Calculated properties

[PBEsol] ZrNiGe (010) surface [Pnma, orthorhombic], 3.9 Å thick: density of states N(E) averaged over approximately E_F ± 0.2 eV = 0.688 states/eV per atom
[r2SCAN+rVV10] CoAuCuSn3 (10-10) surface [P-3m1, trigonal], 7.0 Å thick: density of states N(E) averaged over approximately E_F ± 0.2 eV = 0.613 states/eV per atom
[LDA] InSn3Bi (010) surface [P21/m, monoclinic], 8.0 Å thick (remark: doubtful: the cells may differ in a second way, such as a distortion that only some of them made, so their differences needn't come from the stated change): density of states N(E) averaged over approximately E_F ± 0.2 eV = 0.383 states/eV per atom
[PBEsol] Fe3Pt2Pd, slab cut parallel to the (101) plane, film thickness ca. 10 Å, Miller indices {301} referred to the underlying tetragonal lattice: density of states N(E) averaged over approximately E_F ± 0.2 eV = 0.847 states/eV per atom, spin polarisation in the vicinity of the Fermi level = -58.44 %, largest single-site spin moment (m_max) = 3.072 μ_B
[r2SCAN] Nb2CuCS2 (11-20) surface [P3m1, trigonal], 5.0 Å thick: density of states N(E) averaged over approximately E_F ± 0.2 eV = 0.256 states/eV per atom
[PBEsol+U+SOC] NdRu2P2 [I4/mmm, tetragonal] (remark: not the ground state): density of states N(E) averaged over approximately E_F ± 0.2 eV = 0.399 states/eV per atom, largest single-site spin moment (m_max) = 2.840 μ_B, largest absolute orbital contribution to an atom's magnetic moment = 0.969 μ_B
[optB88-vdW] Pd3S2 (10-11) surface [R32, rhombohedral], 13.1 Å thick: density of states N(E) averaged over approximately E_F ± 0.2 eV = 0.430 states/eV per atom
[HSE06] Cu5Al2Si (100) surface [I4/mmm, tetragonal], 9.4 Å thick (remark: doubtful): density of states N(E) averaged over approximately E_F ± 0.2 eV = 0.289 states/eV per atom